First-principles data

Task: estimate the DFT-r2SCAN result for CuTaO₃ (R-3c).
Answer: magnetic moment 0.00 Bohr magnetons per atom